First-principles data

formula	symmetry	system	functional	remark	result
dissociation SiH$_{2}$Cl$_{2}$* → SiH$_{2}$Cl* + Cl* on the mixed Ru/Si-terminated RuSi(110) surface (CsCl structure) precovered with 16.5 Ru atoms per nm²	-	0.97 nm² surface supercell	rev-vdW-DF2	this method missed its lab check on clean surfaces' barriers; the surface itself rearranges; the program warned about an electronic state; an adsorbed state may be short-lived; a lower path, on which other bonds change too, may exist; the path may rise further; only an estimate, as no saddle converged	transition-state energy relative to the separately adsorbed products 2.69 eV
diamond cubic Si	Fd-3m	O on Si's site, net spin 0 μB at charge 0 and 1 μB at charge -1	HSE06 hybrid DFT	it has rearranged away from the named sites; such energies were too low in their lab check	classical (Franck-Condon) emission energy for radiative electron capture at charge 0 0.08 eV; E$_{abs}$ for electron photoemission to the conduction band from q = -1 (vertical) 0.41 eV; vertical luminescence energy for valence-band hole capture, initial defect charge -1 0.73 eV; vertical absorption energy for exciting a valence band electron to the defect at charge 0 1.06 eV
amorphous InGaZnO$_{4}$ with a low mass density of 5.24 g cm⁻³	-	O atom (bonded to 1 In, 2 Ga and 1 Zn; 2.88 Å from the defect) at an O vacancy holding one H (charge -1; as H on metal; the missing O was bonded to 2 In and 1 Zn; nearest metals In at 1.5 Å, In at 1.8 Å, Zn at 2.1 Å, Ga at 3.3 Å and Zn at 3.5 Å)	LAK on r2SCAN geometries	such values missed their lab check; a learned potential made the glass; it may ionize in a larger cell; metals trap two of the electrons, and in HSE06 such forms are almost never as stable as charge +1	oxygen-17 quadrupolar coupling C_Q 3.71 MHz
hydroxylated (0001) slab of wurtzite ZnO (bridging OH: 5.6 nm⁻²)	-	Si atom (in C6H16NSi; bonded to 2 H and N, and to O of the surface) of reacted SiH3(NiPr2) (split into C6H16NSi (on O) and H (on Zn)), adsorbate coverage of 0.92 per nm²	PBEsol ΔSCF on r2SCAN+rVV10 geometries	its lab check passed, but had no case like this; the slab has an unscreened polarization field; the slab's own field lowers the top's lines by roughly 0.2 eV against the substrate's; other products may be lower	binding energy E$_{b}$ of the silicon 2p3/2 level with respect to the vacuum level of the surface without adsorbates (calibrated to one measured line) 104.25 eV